First-principles data

| crystal | space group | case | method | remark | result |
|---|---|---|---|---|---|
| NaBa3SbO6 | R-3c, no. 167 | - | HSE06 hybrid DFT | - | optical dielectric constant 3.50; refractive index 1.87; linear birefringence 0.045; sub-gap reflectivity R 0.092; electronic polarizability αe 19.8 Å³ per formula unit |
| chalcopyrite AgGaS2 | - | - | r2SCAN + SOC | - | intrinsic a-axis thermopower at 900 K -675 μV/K; undoped c-axis Seebeck coefficient at 900 K -718 μV/K |
| PbZrO3 | P2_1/c, no. 14 | p-type conduction | r2SCAN + SOC | - | S at carrier concentration 1e+18 cm⁻³ and T = 600 K 792 μV/K; S at carrier concentration 1e+19 cm⁻³ and T = 600 K 594 μV/K; S at carrier concentration 1e+20 cm⁻³ and T = 600 K 396 μV/K; S at carrier concentration 1e+21 cm⁻³ and T = 600 K 197 μV/K |
| CH6N2 | P2_1/c, no. 14 | - | r2SCAN+rVV10 | - | average phonon frequency of the C atoms 720 cm-1; average phonon frequency of the H atoms 1714 cm-1; average phonon frequency of the N atoms 616 cm-1 |
| YNiO3 | Pnma, no. 62 | - | r2SCAN+U | - | minimum Ni–O interatomic distance 1.93 Å; minimum Y–O interatomic distance 2.25 Å |
| CaP6N12H4 | Cmce, no. 64 | - | r2SCAN meta-GGA | - | rms displacement u_rms of Ca along [100] at T = 298 K 0.086 Å; √⟨u_b²⟩ of Ca at 298 K 0.087 Å; rms vibrational amplitude of calcium in the c direction at 298 K 0.079 Å; rms displacement u_rms of P along [100] at T = 298 K 0.063 Å; √⟨u_b²⟩ of P at 298 K 0.055 Å; rms vibrational amplitude of phosphorus in the c direction at 298 K 0.062 Å |
| SrMgO2 | Pnma | - | r2SCAN meta-GGA | - | static dielectric constant 11.6 |
| CsAg3Se2 | C2/m, no. 12 | - | HSE06 + SOC | - | intrinsic carrier concentration ni at T = 600 K 3.8e+15 per cm³; intrinsic carrier concentration ni at T = 900 K 1.6e+17 per cm³ |
| TbWO4Br | P-1, no. 2 | - | HSE06 hybrid DFT | - | optical dielectric constant 3.48; refractive index 1.86; linear birefringence 0.097; sub-gap reflectivity R 0.091; electronic polarizability αe 13.6 Å³ per formula unit |
| CdZnSeS | P3m1 | holes | HSE06 + SOC | - | S at carrier concentration 1e+18 cm⁻³ and T = 300 K 456 μV/K; S at carrier concentration 1e+19 cm⁻³ and T = 300 K 269 μV/K; S at carrier concentration 1e+20 cm⁻³ and T = 300 K 133 μV/K; S at carrier concentration 1e+21 cm⁻³ and T = 300 K 48 μV/K |
| BaNiC2 | Amm2, no. 38 | absolute temperature 600 K | r2SCAN meta-GGA | - | phonon thermal conductivity along the a axis 4.2 W/mK; κ_lat (b axis) 5.8 W/mK; lattice thermal conductivity along [001] 5.9 W/mK |
| Nd3CuSiS7 | P6_3, no. 173 | absolute temperature 300 K | r2SCAN meta-GGA | - | phonon thermal conductivity along the a axis 2.4 W/mK; κ_lat (b axis) 2.4 W/mK; lattice thermal conductivity along [001] 3.3 W/mK |
| NiTi2O5 | C2/c, no. 15 | - | r2SCAN+U | without LO-TO splitting | ω_max(Γ) 773 cm-1 |
| szomolnokite (FeSO4·H2O) | - | - | r2SCAN+U and HSE06 | - | wavenumber of the highest-lying longitudinal polar phonon 3490 cm-1 |
| Bi2O3 | P-421c | electrons | HSE06 + SOC | - | S at carrier concentration 1e+18 cm⁻³ and T = 600 K -455 μV/K; S at carrier concentration 1e+19 cm⁻³ and T = 600 K -261 μV/K; S at carrier concentration 1e+20 cm⁻³ and T = 600 K -98 μV/K |
| Ca3InP3 | Pnma, no. 62 | p-type conduction | HSE06 + SOC | - | maximum PF/τ at 300 K 6.0 ×10¹⁰ W/(m K² s); maximum PF/τ at 600 K 14 ×10¹⁰ W/(m K² s); maximum PF/τ at 900 K 21 ×10¹⁰ W/(m K² s) |